Calculated properties

| Crystal | Symmetry | Functional | Highest phonon frequency at q = 0 for the cell used in the calculation [1/cm] | Enthalpy of mixing ΔH_mix from the C2/m end members Li2Ba2ZrS5 and Li2Ba2ZrSe5 [meV/atom] |
|---|---|---|---|---|
| monoclinic Li2Ba2ZrSe4S | Cm | PET-OMat-S (machine-learned potential) | 386.7 | 7.807 |